{"formula": "Ca3OSn2Sr3", "sg": "P3m1", "case": "1 + 1 superlattice", "xc": "PBEsol", "Hill shear modulus [GPa]": 22.48, "VRH Young's modulus [GPa]": 55.62, "highest zone-center phonon frequency of the computed cell [cm^-1]": 279.4, "polycrystalline Poisson's ratio ν (Hill average)": 0.237, "isotropic aggregate VP [km s⁻¹]": 3.965, "shear sound speed (polycrystalline) [km s⁻¹]": 2.328}
{"formula": "AlGaNiPtZr8", "sg": "P4", "case": "2 + 2 superlattice", "xc": "SevenNet-l3i5 (machine-learned potential)", "formation energy from the elements [eV/atom]": -0.45}
{"formula": "NbNi", "sg": "Pmma", "xc": "vdW-DF-cx", "remark": "doubtful: it includes the strain energy of another functional's geometry", "formation energy from the elements [eV/atom]": -0.17, "observed": "NbNi (phase not stated): formation enthalpy -45.2 kJ/mol"}
{"formula": "BiCd2CsRbSb", "sg": "Pma2", "case": "2 + 2 superlattice", "xc": "r²SCAN", "mean atomic volume [Å³ per atom]": 36.9}
{"formula": "CsAlBiH", "sg": "P3m1", "xc": "LDA", "elastic constant C33 [GPa]": 35.90, "elastic constant C44 [GPa]": 18.87, "polycrystalline Poisson's ratio ν (Hill average)": 0.246, "isotropic aggregate VP [km s⁻¹]": 3.088, "shear sound speed (polycrystalline) [km s⁻¹]": 1.791, "Debye temperature derived from elastic moduli [K]": 194.8}
{"formula": "ordered GaP0.5As0.25Sb0.25", "sg": "I-4", "xc": "PBEsol", "mean atomic volume [Å³ per atom]": 22.6}
{"formula": "ordered SnS1.25Se0.5Te0.25", "sg": "P3m1", "xc": "rev-vdW-DF2", "formation energy from the elements [eV/atom]": -0.39}
{"formula": "ordered ReAl0.5Ga0.5Si", "sg": "P21/m", "case": "2 + 2 superlattice", "xc": "r²SCAN", "mean atomic volume [Å³ per atom]": 13.6}
{"formula": "AgMoNb2Ru4", "sg": "P4/mmm", "xc": "MS-PBEl", "formation energy from the elements [eV/atom]": -0.01}
{"formula": "ordered MgSnSb0.5P0.5As", "sg": "P1", "case": "2 + 2 superlattice", "xc": "r²SCAN", "effective mass of electrons [m_0]": 0.10}
{"formula": "TiSe2", "sg": "Fd-3m", "xc": "HLE17", "R at 589 nm [%]": 29.26, "n(589 nm)": 2.644, "extinction coefficient at 589 nm": 1.293, "n(193 nm)": 0.955, "extinction coefficient at 193 nm": 1.198, "observed": "TiSe2 (P-3m1): refractive index 5.92"}
{"formula": "ordered Si0.5Ge0.5S2", "sg": "P-3m1", "case": "1 + 1 superlattice", "xc": "HSE06+D3", "calculated band gap Eg [eV]": 1.51}